Calculated properties

Within optB88-vdW, SnSi3 [P21/m] is found to have a minimum optical phonon frequency ω_min at the Γ point (imaginary modes negative) of 23.60 cm^-1.
Within MACE-MPA-0 (machine-learned potential), trigonal GeSiC₂ [P3m1] (+1.2% biaxial strain parallel to (112̄0)) is found to have a minimum optical phonon frequency ω_min at the Γ point (imaginary modes negative) of 191.7 cm^-1.
Within PET-OMat-S (machine-learned potential), orthorhombic Ag₃Cu₃Sn₂ [Pmm2] is found to have a minimum optical phonon frequency ω_min at the Γ point (imaginary modes negative) of 20.52 cm^-1.
Within PET-MAD-S 1.6 (machine-learned potential), tetragonal VZn₂Al [P4/mmm] (-3% biaxial strain parallel to (100)) is found to have a minimum optical phonon frequency ω_min at the Γ point (imaginary modes negative) of 179.6 cm^-1.
trigonal AlWCP [P3m1] was studied in PBEsol, where its minimum optical phonon frequency ω_min at the Γ point (imaginary modes negative) equals 116.7 cm^-1.
monoclinic Ni₃Cu₅ [Cm] was studied in MACE-MPA-0 (machine-learned potential), where its minimum optical phonon frequency ω_min at the Γ point (imaginary modes negative) equals 116.1 cm^-1.
Within PBEsol, tetragonal SnSi₂ [I4̄m2] is found to have a minimum optical phonon frequency ω_min at the Γ point (imaginary modes negative) of 60.81 cm^-1.
cubic Mo₃Pd [Pm3̄m] was studied in EAM (force field), where its minimum optical phonon frequency ω_min at the Γ point (imaginary modes negative) equals 125.2 cm^-1.
rhombohedral CdZnTe₂ [R3m] (under 0.5 GPa) was studied in PET-OMat-S (machine-learned potential), where its minimum optical phonon frequency ω_min at the Γ point (imaginary modes negative) equals 31.94 cm^-1.
cubic Au₃Cu [Pm3̄m] (+0.5% biaxial strain parallel to (001)) was studied in PBE, where its minimum optical phonon frequency ω_min at the Γ point (imaginary modes negative) equals 76.29 cm^-1.
Within PBEsol, cubic tungsten trioxide ((110) in-plane biaxial strain of -3%, no out-of-plane cell relaxation) is found to have a minimum optical phonon frequency ω_min at the Γ point (imaginary modes negative) of -257.9 cm^-1.
Within MACE-MPA-0 (machine-learned potential), monoclinic CrFeCo₂N₄ [Cm] is found to have a minimum optical phonon frequency ω_min at the Γ point (imaginary modes negative) of 53.99 cm^-1.